intermetallic MnVCo4Sn6 (#71) by SevenNet-0 (machine-learned potential) → transverse wave speed cT in a polycrystalline solid 2.112 km/s, θD from elastic constants 270.2 K
B3PAsSb (#8), (010) surface, film 3.4 angstroms in thickness by HISS+SOC → E_vac − E_VBM 6.14 eV
Ca2LaIr (Pnma) by PET-MAD-S 1.6 (machine-learned potential) → VRH shear modulus G 20.06 GPa, Hill Young's modulus EH 50.08 GPa, Poisson's ratio νH in the Hill approximation 0.248, polycrystalline P-wave velocity 3.244 km/s, transverse wave speed cT in a polycrystalline solid 1.877 km/s, θD from elastic constants 199.6 K
Cu2HgSnSeS3 (#8) by SOGGA → ΔH_mix relative to Cu2HgSnSe4 (I-42m) and Cu2HgSnS4 (I-42m) 2.173 meV atom⁻¹
intermetallic FeCo3Pd2 (#164), (11-20) surface, film 7.8 angstroms in thickness by r2SCAN meta-GGA → work function Φ 4.40 eV
intermetallic Mg2Rh (#140), silver substitutional on magnesium, 1/16 substitution by HSE06 hybrid DFT → density of states N(E) averaged over approximately EF ± 0.4 eV 0.272 states/eV per atom
CdZn2SeTe2 (#119), (100) surface, film 10.7 angstroms in thickness by HSE06 hybrid DFT → E_vac − E_VBM 5.70 eV
ordered Sn0.5Si0.5C3 (#82) by DFT (PBEsol) → computed band-gap energy 1.42 eV
Li2O (P42/mnm), (001) surface, 18.4 Å film by DFT (PBEsol) → E_vac − E_VBM 4.90 eV
intermetallic YZnGa3, (100) thin film, approx. thickness 8 Å, In instead of the outermost Ga by HSEsol → work function Φ 4.12 eV
intermetallic Y2Ni6AlTl3 (#12) by PET-OMat-S (machine-learned potential) → formation energy from the elements -0.17 eV per atom
LaBiO2Se (#11), (010) surface, film 8.1 angstroms in thickness by HSEsol+SOC → EA 2.12 eV
Fe2PtNi (R-3m) by PBEsol+DMFT → computed band-gap energy 0.00 eV
Al3N2P (#8), neutral vacancy on the nitrogen sublattice (site 1 of 4), 36-atom supercell, referenced to the pure elements by DFT (PBEsol) → E_form 4.06 eV
Sc2Pd2Ga (Immm), neutral Ga-on-Pd antisite, 30-atom cell, from the pure elements by PET-OMAD-S (machine-learned potential) → E_form 0.74 eV
SrCaAu2Ga2 (P-3m1), (11-20) surface, 4.6 Å film by HISS (remark: doubtful) → density of states N(E) averaged over approximately EF ± 0.2 eV 0.518 states/eV per atom
barium hafnium zirconium oxide (Ba3HfZrO7) (#63) by r2SCAN meta-GGA (remark: doubtful) → mh* (harmonic average over directions) 1.478 mₑ
V4ZnC2S (#187), (11-20) surface, film 6.0 angstroms in thickness by r2SCAN+D3(BJ)-ATM → density of states N(E) averaged over approximately EF ± 0.2 eV 0.769 states/eV per atom
hcp tin (#194), (10-11) surface, film 10.2 angstroms in thickness by HSE03+SOC (remark: doubtful: it includes the strain energy of another functional's geometry) → γ_surf 0.34 J m⁻²; vs lab value: Sn (I41/amd): mean surface energy = 0.68 J/m² (solid at melting point)
RuPd7 (Fm-3m), neutral O interstitial, 32-atom cell, Ru-rich by HSE06 hybrid DFT (remark: doubtful: it includes the strain energy of another functional's geometry) → E_form 0.38 eV
AgCuSb (I4/mmm), (100) surface, 6.3 Å film by r2SCAN meta-GGA → computed band-gap energy 0.00 eV
lead hafnate (#11), antimony substitutional on lead, dopant: Sb, 12.5% by LAK (remark: doubtful) → M_tot per cell 0.333 Bohr magnetons, largest atomic spin magnetic moment 0.032 Bohr magnetons
Ta2Sn (I4/mmm) by HSE06 hybrid DFT (remark: doubtful: it includes the strain energy of another functional's geometry) → formation energy from the elements -0.10 eV per atom
akimotoite (magnesium metasilicate) (#148), copper substitutional on silicon, 1/8 substitution by DFT (PBEsol) → M_tot per cell 1 Bohr magnetons, largest atomic spin magnetic moment 0.441 Bohr magnetons